Calculated properties

compound, space group, theory, result
Li2ScNpSe4, "P2/m, #10", r2SCAN shifted to the HSE06 gap, "calculated absorption edge offset above E_g 0.14 eV; lowest photon energy with direct absorption coefficient α_dir ≥ 10 μm⁻¹ 1.94 eV; linear absorption coefficient (direct transitions, 589 nm) 21 per μm; ideal PCE at 0.5 μm absorber thickness (direct transitions only) 26.1 %"
Li2ZnSiSe4, I-4, DFT-HSE06, calculated smallest direct gap 3.75 eV; calculated fundamental gap including spin–orbit effects 3.67 eV
FrCu3TiS4, "P21/m, #11", DFT-r2SCAN, cell volume per atom 23 A^3/atom
Rh4AgGa5, "P4/mmm, #123", DFT-r2SCAN, imaginary part of the interband dielectric function at 3 eV 11; imaginary part of the interband dielectric function at 5 eV 6.5